When Tl2TaNbO6 (space group Imma) is calculated with r2SCAN meta-GGA, the calculated Kane energy parameter of the lowest vertical band-to-band transition is 0.33 eV.